DFT results

Within r²SCAN (our DFT code, on a learned potential's structure, mesh ang: 32), a Σ27(552) grain boundary in W, second form, with F for its roomy atom is found to have a segregation energy normalized by the number of defects of -1.27 eV.
Within PET-MAD (a learned potential), the Σ13(134) Mo grain boundary with a vacant tight Mo site, co-doped with O in interstitial position 3 and C on the open Mo site is found to have a segregation energy normalized by the number of defects of -1.02 eV, a grain boundary energy per unit area of 1.47 J m⁻² and an excess volume Vex of 1.44 angstrom.
Within r²SCAN (our DFT code, on a learned potential's structure, mesh ang: 24), a Σ9(221) grain boundary in Ir with its roomy atom taken out is found to have a segregation energy normalized by the number of defects of -1.37 eV and a grain boundary energy per unit area of 1.52 J m⁻².
a Σ13(510) grain boundary in molybdenum with carbon segregated to interstitial site 1 was studied in HSE06 (our DFT code, on a learned potential's structure, coarse mesh), where its segregation energy normalized by the number of defects equals -2.67 eV and its grain boundary energy per unit area equals 0.46 J m⁻².
Within r2SCAN meta-GGA, a Σ7(123) grain boundary in Mo with O for its tight atom, in a 2-fold cell is found to have a segregation energy normalized by the number of defects of -2.08 eV, a grain boundary energy per unit area of 1.12 J m⁻² and an excess volume Vex of 0.420 angstrom.
Within r²SCAN (our DFT code, on a learned potential's structure, mesh ang: 24, spin orbit: True), a Σ3(112) boundary in tungsten, modeled in a 3-fold cell, with H occupying interstitial void 1 and Si substituting for W at the roomy site is found to have a segregation energy normalized by the number of defects of -0.33 eV and a grain boundary energy per unit area of 0.56 J m⁻².
a Σ11(113) grain boundary in iridium with oxygen occupying interstitial position 1 was studied in r²SCAN (our DFT code, on a learned potential's structure, grain ang: 15, mesh ang: 24, relaxed ang: 10), where its segregation energy normalized by the number of defects equals -1.68 eV and its grain boundary energy per unit area equals -1.56 J m⁻².
Within r²SCAN (our DFT code, on a learned potential's structure, mesh ang: 32), a Σ11(113) grain boundary in Mo with its roomy atom taken out and its tight atom taken out is found to have a segregation energy normalized by the number of defects of -3.09 eV and a grain boundary energy per unit area of 2.055 J m⁻².
Within r²SCAN (VASP, on a learned potential's structure, cutoff ev: 450, mesh ang: 32), a Σ = 7 (123) boundary in Cu with C inserted into interstice 2 is found to have a segregation energy normalized by the number of defects of -0.8 eV and a grain boundary energy per unit area of 0.43 J m⁻².
a Σ13(510) boundary in tungsten with boron occupying interstice 1 and silicon replacing the host atom at the loose site was studied in r2SCAN meta-GGA, where its segregation energy normalized by the number of defects equals -1.67 eV, its excess volume Vex equals 1.11 angstrom and its specific GB resistivity γ equals 1.257 fΩ m².
Within r²SCAN (our DFT code, grain ang: 14, mesh ang: 48, relaxed ang: 10), the Co Σ11(113) GB with N segregated to interstitial site 1 in a 2× supercell is found to have a segregation energy normalized by the number of defects of -0.65 eV and a grain boundary energy per unit area of 0.0700 J m⁻².
a Σ11(332) grain boundary in Ir with substitutional Cl at both the loose and tight sites was studied in r2SCAN meta-GGA, where its segregation energy normalized by the number of defects equals -2.71 eV, its excess volume Vex equals 1.34 angstrom and its specific GB resistivity γ equals 0.791 fΩ m².
the Ir Σ3(111) GB with interstitial N at site 2 was studied in r2SCAN meta-GGA, where its segregation energy normalized by the number of defects equals -1.43 eV and its excess volume Vex equals 1.11 angstrom.
Within r2SCAN meta-GGA, the second configuration of the Mo Σ19(116) GB with interstitial S at site 3 is found to have a segregation energy normalized by the number of defects of -2.69 eV, a grain boundary energy per unit area of 0.81 J m⁻², an excess volume Vex of 0.558 angstrom and a specific GB resistivity γ of 1.113 fΩ m².
Within r2SCAN meta-GGA, a Σ27(115) grain boundary in Ir with B in hole 1 and S for its roomy atom and Si for its tight atom is found to have a segregation energy normalized by the number of defects of -1.67 eV, a grain boundary energy per unit area of -0.42 J m⁻², an excess volume Vex of 1.24 angstrom and a specific GB resistivity γ of 1.009 fΩ m².
Within PET-MAD (a learned potential), a (21-30) grain boundary in Ru with S in hole 1 is found to have a segregation energy normalized by the number of defects of -1.71 eV, a grain boundary energy per unit area of 0.61 J m⁻² and an excess volume Vex of 0.552 angstrom.